First-principles data

The band of the twist of CH2 bonded to C and S (mixed with the rock of CH3 bonded to C; one mode per cell) at the reacting site after the step EtSH → SEt* + H* (EtSH dissociates at a bond to H) on bare Ru(0001) (1.0 nm² cell) was studied in DFT (PBEsol) (remark: such values missed their lab check in r2SCAN+rVV10; the product may have lower forms), where its harmonic frequency equals 956 cm⁻¹.

A Br atom (in Br3Hf; bonded to Hf; accepting an H bond from O; one of 3 alike) of the adsorbed product of the step O-H* + HfBr4 → O-HfBr3* + HBr on silanol-terminated SiO2 (α-cristobalite, (101) face) with 4.9 single ≡Si–OH sites per nm² (coverage 0.61 × 10¹⁴ cm⁻²) was studied in r2SCAN ΔSCF on r2SCAN+rVV10 geometries (remark: its lab check passed, but had no case like this; the product may have lower forms), where its Br 3d5/2 core ionization energy (relative to the vacuum level of the surface with no adsorbate, calibrated using one experimental peak) equals 75.01 eV.

A surface Zn atom (bonded to 4 O; 2.6 Å below the adsorbate-free surface's top heavy atom) beside intact adsorbed HfCl4 on amorphous InGaZnO4 with 6.9 OH groups/nm² (coverage 0.86 × 10¹⁴ cm⁻²) was studied in HSE06 ΔSCF on r2SCAN+rVV10 geometries (remark: its lab check passed, but had no case like this; one small patch, and a learned potential made the glass; the surface is metastable, as it has a lower form; a bond of the surface opens), where its Zn 2p3/2 core-level shift with respect to the substrate line equals -0.14 eV.

Within rev-vdW-DF2//r2SCAN+rVV10, the ligand transfer O* + Hacac → O-H* + acac*, which hands acac to a top Ti atom (originally bonded to 5 O) on clean (110) facet of rutile-structured TiO2 (surface unit cell of 1.15 nm²) (remark: not checked against measurements; sensitive to the slab's thickness) is found to have a forward activation barrier starting from the adsorbed reactant of 0.36 eV, a saddle-point energy relative to the separated reactants of -1.02 eV, a reverse reaction barrier of 0.85 eV and a max_(i<j) (Ej − Ei) along the reaction path of 0.36 eV.

Within r2SCAN+rVV10 with PBEsol's Born charges and ε∞, perovskite CaTiO3:Y,Al (2 Y_Ca + 2 Al_Ti per 8 f.u.) (one stress-free quasi-random supercell, space group: P1, pseudocubic axes: a ≤ b ≤ c, single domain, temperature: 0 K, strain: fixed) (remark: this method missed its lab check; the perovskite cell's tilts and polarity may come from its cation order; the cell is polar, so this may be a frozen ferroelectric's response; r2SCAN+rVV10 overestimates undoped CaTiO3's permittivity) is found to have a smallest principal static dielectric constant εs,min of 59.9, an intermediate principal static relative permittivity of 63.6 and a highest principal value of the static permittivity tensor of 74.9.

atomic O adsorbed on bare tetragonal W2N(001), of the β-Mo2N type (coverage 0.68 per nm²) was studied in r2SCAN+rVV10 (remark: the surface is metastable, as it has a lower form), where its E_def(surface) equals 1.14 eV, its interaction energy (E_int) of the distorted fragments, adsorbate and surface equals -7.83 eV, its Ec^nl contribution to E_ads equals -0.06 eV, its ΔZPVE upon adsorption equals 0.08 eV and its highest harmonic wavenumber of the adsorbate equals 921 cm⁻¹.

An O atom (bonded to 4 In; 3.88 Å from the defect) at an O vacancy holding two H (charge 0; as two H on metals; the missing O was bonded to 4 In; nearest metals In at 2.1 Å, In at 2.4 Å, In at 2.7 Å, In at 2.8 Å and In at 3.5 Å) in glassy In2O3 was studied in LAK on r2SCAN geometries (remark: such values missed their lab check; a learned potential made the glass; includes a lasting rearrangement of the glass), where its ¹⁷O QCC (C_Q) equals -1.85 MHz.

the polar dissociation of an isolated SiF2BrI molecule to SiFBrI⁺ and F⁻ by electron impact was studied in ωB97M-V//ωB97X-D3(BJ) (remark: not checked against measurements), where its minimum energy thermochemically required for the reaction at 0 K equals 10.88 eV.

The reaction N-H* + SiH3(NSi2H6) → N-SiH3* + disilazane (first ligand exchange) on β-Si3N4(0001) with 6.0 surface NH2 and 6.0 surface NH species per square nanometre (surface cell area 1.50 nm²) was studied in transition-state theory on RPBE//r2SCAN+rVV10 (remark: r2SCAN+rVV10 missed its lab check on barriers; a higher saddle may lie on the way; a lower path may exist), where its log10 of the reaction rate per free site in s⁻¹ from the gas at 1 Torr and 100 °C equals -21.8, its log10 of the reaction rate per free site in s⁻¹ from the gas at 1 Torr and 200 °C equals -17.4, its log10 of the reaction rate per free site in s⁻¹ from the gas at 1 Torr and 300 °C equals -14.4 and its log10 of the reaction rate per free site in s⁻¹ from the gas at 1 Torr and 400 °C equals -12.3.

Within r2SCAN meta-GGA, S segregated to the coincidence interface between Mo(110) and Ru(0001) (A = 1.05 nm² per solute, coincidence lattice of 15:16 surface meshes, azimuthal rotation 24.7°, Ru strained by 3% and 0.9%) (remark: not checked against measurements; an idealized interface, with no sites tried inside the Ru) is found to have an impurity segregation energy from substitutional solution in bulk molybdenum, energetically most favourable site (negative if bound) of -1.41 eV.

Within HISS, interstitial F in monoclinic HfO2 (space group P21/c) (net spin 2 μB at charge +1 and 1 μB at charge 0, in a metastable form at charge +1) (remark: the same atoms are lower as another defect; the host itself traps this carrier about as well; this method missed its lab check) is found to have a (+/0) CTL above the VBM of 0.82 eV and a (+/0) CTL below the CBM of 5.75 eV.

Within DD-PBE0 on HSE06 geometries, P on O's site in beta-Ga2O3 (space group C2/m) (charge +2, spin 1/2, on the O site with 3 Ga at a mean 1.91 Å, about C1 symmetry, nucleus: O with 3 Ga at 1.84 to 1.99 Å, 2.87 Å from the atom with the most spin) (remark: this charge is never the stable one) is found to have an isotropic ¹⁷O HFCC of -33.0 MHz, an electron–nuclear dipolar coupling constant T for ¹⁷O (A∥ = A_iso + 2T) of -9.16 MHz, a ¹⁷O quadrupole coupling constant of 5.43 MHz and a site spin magnetisation (Voronoi-cell integration) of 0.058 electrons.

Within DFT (PBEsol), the band of the antisymmetric stretch of H bonded to Ge and Si (one mode per cell) at the reacting site after the step Ge2H6(g) → Ge2H5* + H* (at neighbouring atoms of two dimers in one row (bare Si and bare Si)) on clean Si(001)-2×1 (2.4 nm² cell) (remark: not checked against measurements; the product may have lower forms) is found to have an IR intensity per cell with the field normal to the surface of 160 km/mol.

a pair of neutral Se and Y atoms in vacuum (lowest-energy electronic solution found, vs. two non-interacting atoms) was studied in scalar-relativistic ωB97M-V (remark: not checked against measurements), where its V(r = 0.7 Å) equals 647.2 eV, its V(r = 0.8 Å) equals 397.6 eV, its V(r = 0.9 Å) equals 256.9 eV, its V(r = 1 Å) equals 170.2 eV, its V(r = 1.1 Å) equals 113.3 eV and its V(r = 1.2 Å) equals 75.59 eV.

A C atom (in CH3; bonded to 3 H, and to 3 W of the surface; one of 2 alike) of reacted AlMe3 (split into CH3Al (on W) and 2 × CH3 (on W)) on bare W(110) (coverage 0.88 per nm²) was studied in RPBE ΔSCF on r2SCAN+rVV10 geometries (remark: its lab check passed, but had no case like this; other products may be lower), where its carbon 1s electron binding energy below the Fermi level after calibration against a single experimental peak equals 284.42 eV.

Within RPBE on r2SCAN+rVV10 geometries, Ag (single atom) / free-standing pristine 1L 1T-HfS2 (remark: the same calculation in r2SCAN+rVV10 missed its lab check) is found to have a maximum binding energy over all sites, relative to the free atom (positive = bound) of 0.69 eV.

The reaction MoO2Cl* + H2 → (MoO2Cl·H2)* (with its H-H bond parted) on TiN(111), with a full layer of O in the places of the next N, and H on one O in three, carrying the product of O-H* + MoO2Cl2 → O-MoO2Cl* + HCl (0.93 nm² surface unit cell, gas-phase pressure of 10 Pa) was studied in transition-state theory on r2SCAN+rVV10 (remark: not checked against measurements; includes a surface proton's move; other bonds change too; with estimated vibrations), where its log10(r_net / s⁻¹) per site at 150 °C, competing reactions neglected equals -19.7, its log10(r_net / s⁻¹) per site at 250 °C, competing reactions neglected equals -15.5, its log10(r_net / s⁻¹) per site at 350 °C, competing reactions neglected equals -12.6 and its log10(r_net / s⁻¹) per site at 450 °C, competing reactions neglected equals -10.5.

Within r2SCAN + T-matrix and Boltzmann transport, Pd on C's site in C (space group Fd-3m) (charge +1, 1 unpaired electron, no free-carrier scattering) (remark: this method missed its lab check on dopants that give free carriers; leaves out scattering by the defect's spin or reorientation; rough, as it's largely extrapolated to long waves; rough, as its spin state depends on the k-points) is found to have a lattice thermal conductivity at 300 K for a defect concentration of 1 × 10²¹ cm⁻³ of 88.7 W/m-K.

the reaction PFBr(g) + e⁻ → PBr(g) + F⁻(g) was studied in PBE0-D3(BJ)//ωB97X-D3(BJ) (remark: not checked against measurements), where its minimum energy thermochemically required for the reaction at 0 K equals 1.48 eV.

N at the Σ5 (310)[001] symmetric tilt grain boundary in bcc Mo (one solute atom per 0.78 nm²) was studied in r2SCAN meta-GGA (remark: only its sign was checked against measurements), where its Δ(2γ_int) per solute atom in the Rice-Wang model, solute at its most stable site on either fracture surface (negative = embrittling) equals -0.95 eV and its ΔW_sep per unit area with the solute on its preferred fracture surface, at the most stable site equals -0.19 J m⁻².

An ordered monolayer of the silanetriol C11H26O3Si (O-H* + R-Si(OH)3 → O-Si(OH)2R* + H2O, R = undecyl) on α-Al2O3(0001) hydroxylated to 15.3 bridge-bonded OH per nm² (grafting density 5.11 molecules/nm², 1 per simulation cell) was studied in BEEF-vdW on rev-vdW-DF2 geometries (remark: this kind of calculation missed its lab check; such changes were mostly too negative; the silanes aren't cross-linked), where its coating-induced vacuum level shift without band bending equals 0.97 eV.

The C-H pair (interstitial C and interstitial H) in cubic Cu (space group Fm-3m) (supercell of 108 sites, d(C–H) = 4.38 Å, no host neighbors in common, CN(C–Cu) = 6, CN(H–Cu) = 6) was studied in RPBE on rescaled r2SCAN geometries (remark: not checked against measurements), where its pair binding energy (positive when binding is favorable) equals 0.010 eV.

diffusion of the Al self-interstitial along the coincidence interface of Al3Sc(111) with two sheets of graphene (lattice-matched at 3:16 surface cells with a 30° twist, mismatch strain of 1.8% and 1.8% taken up by graphene) was studied in RPBE+D4 (remark: the same calculation in r2SCAN missed its lab check; an idealized interface; its dispersion energy is unsure), where its activation energy for migration along [10-1] equals 0.42 eV, its activation energy for migration along [-12-1] equals 0.42 eV, its lowest-direction migration energy relative to bulk equals 0.37 eV and its migration barrier in the easiest direction minus the bulk's, plus the segregation energy equals -2.34 eV.

the gas-phase dissociative ionization e⁻ + Ti(NMe2)(OH)2 → Ti(OH)2 + NMe2⁺ + 2 e⁻ was studied in PBE0-D3(BJ)//ωB97X-D3(BJ) (remark: not checked against measurements; a ground state's spin is unsure; the ion is taken intact, though it has a lower isomer), where its minimum energy thermochemically required for the reaction at 0 K equals 12.11 eV.